Simulation summary

[RPBE//rev-vdW-DF2] O2 on the Si-terminated IrSi(011) surface (axes b < a < c) (remark: the same calculation in rev-vdW-DF2 missed its lab check on binding energies; some starts fell apart, so it may be short-lived): Gibbs free energy change on adsorption (harmonic) at 200 °C and 10 Pa = -0.46 eV, Gibbs free energy change on adsorption (harmonic) at 300 °C and 10 Pa = -0.21 eV, Gibbs free energy change on adsorption (harmonic) at 400 °C and 10 Pa = 0.03 eV